{"formula": "NaLi₃PtO₄", "sg": "P1, no. 1", "case": "ordered Cm structure with 38% unlike-atom pairs", "xc": "WC", "remark": "doubtful: it includes the strain energy of another functional's geometry", "energy relative to the Cm ordering with 58% unlike pairs [meV/atom]": 81.10}